| Compound | Case | Theory | Remark | Relative enthalpy at 298 K (vs. separated reactants) [kJ mol⁻¹] |
|---|---|---|---|---|
| MoO2F2·(CH3)3CNH2 reactant complex preceding gas-phase protolysis to MoO2((CH3)3CNH)F + HF | singlet | PW6B95-D3(BJ)//ωB97X-D3(BJ) | not checked against measurements | -99.8 |
| pre-reactive complex for gas-phase ligand exchange between RhF6 and TiCl4 to form RhClF5 and TiCl3F | quartet | r²SCAN-D4//ωB97X-D3(BJ) | not checked against measurements | -83.2 |
| the product complex of the gas-phase ligand exchange MgCp2 + AlCl3 → MgCpCl + AlCpCl2 | singlet | r²SCAN-D4//ωB97X-D3(BJ) | not checked against measurements | -125.2 |
| post-reaction complex of the ligand exchange BH(CH3)2 + AlH3 → BH2CH3 + AlH2(CH3) in the gas phase | singlet | PW6B95-D3(BJ)//ωB97X-D3(BJ) | not checked against measurements | -138.8 |
| reactant-side complex (gas-phase insertion, InCl3 + SiHCl → In(SiHCl2)Cl2) | singlet | ωB97M-V//ωB97X-D3(BJ) | not checked against measurements | -100.9 |
| product complex of the gas-phase ligand exchange Ir(acac)(cod) + BCl3 → Ir(cod)Cl + BCl2OC(CH3)(CHC(CH3)(O)) | singlet; acac: acetylacetonate, cod: 1,5-cyclooctadiene | PW6B95-D3(BJ)//ωB97X-D3(BJ) | not checked against measurements | -141.0 |
| an intermediate of the gas-phase ligand exchange TaH2Cl3 + BH3 → TaH3Cl2 + BH2Cl | singlet, with both the old and the new bonds | ωB97M-V//ωB97X-D3(BJ) | not checked against measurements | -84.3 |
| ligand-exchange intermediate for Ta(CH3)Cl4(g) + Al(CH3)3(g) → Ta(CH3)2Cl3(g) + Al(CH3)2Cl(g) | singlet, with both the old and the new bonds | r²SCAN-D4//ωB97X-D3(BJ) | not checked against measurements | -53.5 |
| the reactant complex of the gas-phase ligand exchange W(CH3)6 + AlCl3 → W(CH3)5Cl + Al(CH3)Cl2 | singlet | PW6B95-D3(BJ)//ωB97X-D3(BJ) | not checked against measurements | -58.2 |
| the product complex of the gas-phase reaction Ru(C2H5)Cp(CO)2 + Si(OH)3(Si(OH)3) → Ru(Si(OH)3)Cp(CO)2 + Si(OH)3(CH2CH3) | singlet; second reactant: a molecular model of an oxygen vacancy, which is an Si-Si bond; surface modeled: silica | PW6B95-D3(BJ)//ωB97X-D3(BJ) | not checked against measurements | -200.5 |
| post-reaction complex of the ligand exchange Ni(CH2CHCH2)2 + GeH4 → NiH(CH2CHCH2) + GeH3CH2CHCH2 in the gas phase | singlet | PBE0-D3(BJ)//ωB97X-D3(BJ) | not checked against measurements | 1.2 |
| post-reaction complex of the gas-phase protolysis SiF3OCH3 + CH3OH → SiF2(OCH3)2 + HF | singlet | ωB97M-V//ωB97X-D3(BJ) | not checked against measurements | 0.5 |
| post-reaction complex of the ligand exchange MoH2Cl2 + AlH3 → MoH3Cl + AlH2Cl in the gas phase | triplet | ωB97M-V//ωB97X-D3(BJ) | not checked against measurements | -173.0 |
| reactant complex of the gas-phase ligand exchange TiHCpCl2 + AlH3 → TiH2CpCl + AlH2Cl | singlet | r²SCAN-D4//ωB97X-D3(BJ) | not checked against measurements | -123.5 |
| the reactant complex of the gas-phase reaction MoH2Cp2 + C6H5OH → MoH2(OC6H5)Cp + CpH | singlet; second reactant: a molecular model of a phenolic hydroxyl; surface modeled: an oxidised carbon mask, or a resist | PW6B95-D3(BJ)//ωB97X-D3(BJ) | not checked against measurements | -35.4 |
| reactant adduct in the vapor-phase protolysis step Ti(NH2)3Br + NH3 → Ti(NH2)4 + HBr | singlet | PW6B95-D3(BJ)//ωB97X-D3(BJ) | not checked against measurements | -37.8 |
| post-reaction complex of the ligand exchange WH2Cl4 + SiH4 → WH3Cl3 + SiH3Cl in the gas phase | singlet | PBE0-D3(BJ)//ωB97X-D3(BJ) (ωB97X-V for some structures) | not checked against measurements | -56.2 |
| complex of SiCl(CH3)3 with atomic oxygen that precedes the gas-phase abstraction yielding SiCl(CH2)(CH3)2 and OH | triplet | r²SCAN-D4//ωB97X-D3(BJ) | not checked against measurements | -11.7 |
| reactant complex of the gas-phase abstraction Ir(Me-amd)(CO)2 + CH3 → Ir(CH3NC(CH2)NCH3)(CO)2 + CH4 | doublet; Me-amd: N,N'-dimethylacetamidinate | ωB97M-V//ωB97X-D3(BJ) | not checked against measurements | -6.6 |
| an intermediate of the gas-phase ligand exchange Ir(acac)3 + BH3 → IrH(acac)2 + BH2OC(CH3)(CHC(CH3)(O)) | singlet, with both the old and the new bonds; acac: acetylacetonate | PW6B95-D3(BJ)//ωB97X-D3(BJ) | not checked against measurements | -92.4 |
| post-reaction complex of the ligand exchange SiBr4 + In(CH3)3 → SiBr3CH3 + In(CH3)2Br in the gas phase | singlet | PW6B95-D3(BJ)//ωB97X-D3(BJ) | not checked against measurements | -148.9 |
| an intermediate of the gas-phase ligand exchange RuHCl(CO)3 + BH3 → RuH2(CO)3 + BH2Cl | singlet, with both the old and the new bonds | PBE0-D3(BJ)//ωB97X-D3(BJ) | not checked against measurements | -160.4 |
| the product complex of the gas-phase ligand exchange Rh(C2H4)2(acac) + SiH3N(CH3)2 → Rh(N(CH3)2)(C2H4)2 + SiH3OC(CH3)(CHC(CH3)(O)) | singlet; acac: acetylacetonate | ωB97M-V//ωB97X-D3(BJ) | not checked against measurements | -15.2 |
| the product complex of the gas-phase silylation Co(CH2CHCH2)(CO)3 + SiHCl3 → Co(SiCl3)(CO)3 + CH3CHCH2 | singlet | PW6B95-D3(BJ)//ωB97X-D3(BJ) | not checked against measurements | -80.3 |
| the reactant complex of the gas-phase protolysis W(CH3O)2Br3 + CH3OH → W(CH3O)3Br2 + HBr | doublet | ωB97M-V//ωB97X-D3(BJ) | not checked against measurements; strong spin-orbit coupling is left out | -98.2 |
| reactant adduct in the vapor-phase protolysis step Al(OH)2Cl + H2O → Al(OH)3 + HCl | singlet | PBE0-D3(BJ)//ωB97X-D3(BJ) | not checked against measurements | -96.7 |
| product complex of the gas-phase protolysis Ru(C2H5)Cp(CO)2 + CH3SH → Ru(C2H5)(CH3S)(CO)2 + CpH | singlet | r²SCAN-D4//ωB97X-D3(BJ) | not checked against measurements | 52.4 |
| reactant complex of the gas-phase protolysis Cu(P(CH3)3)(acac) + HCOOH → Cu(P(CH3)3)(HCOO) + Hacac | singlet; Hacac: acetylacetone (enol), acac: acetylacetonate | PBE0-D3(BJ)//ωB97X-D3(BJ) | not checked against measurements | -67.4 |
| post-reaction complex of the ligand exchange Ta(CH3)Cl4 + Al(CH3)3 → Ta(CH3)2Cl3 + Al(CH3)2Cl in the gas phase | singlet | ωB97M-V//ωB97X-D3(BJ) | not checked against measurements | -100.8 |
| reactant complex of the gas-phase ligand exchange Ni(tmeda)Cl2 + AlI3 → Ni(tmeda)ClI + AlClI2 | triplet; tmeda: tetramethylethylenediamine | ωB97M-V//ωB97X-D3(BJ) | not checked against measurements | -123.0 |
| the reactant complex of the gas-phase insertion Ta(CH3)3Cl2 + SiF2 → Ta(SiClF2)(CH3)3Cl | singlet | ωB97M-V//ωB97X-D3(BJ) | not checked against measurements | -17.5 |
| reactant-side complex (gas-phase insertion, Al(CH3)2Cl + SiHCl → Al(SiHClCH3)(CH3)Cl) | singlet | r²SCAN-D4//ωB97X-D3(BJ) | not checked against measurements | -110.7 |